At the PET-OMAD-S (machine-learned potential) level, V16ON (Cmmm) shows a bulk modulus of 194 GPa.
According to HSE06 hybrid DFT, a sheet of WReS4 (Pmmn) (2 layers) has a density of states within about 0.2 eV of the Fermi level of 0.341 states/eV per atom.